Calculations on AlGaTe$_3$ in #36 with HSE06+D3(BJ) yield a calculated minimum direct energy gap of 1.473 eV and an optical transition energy (median) of 4.635 eV.

Calculations on strontium arsenide in #43 with optB86b-vdW yield a calculated minimum direct energy gap of 0.924 eV.

With PBE0@PBE, we obtain for Mo$_4$S$_2$Se$_5$Te in #156 a calculated minimum direct energy gap of 1.452 eV.

Calculations on C4H6N6Se3 in C2/c with LDA yield a calculated minimum direct energy gap of 1.191 eV.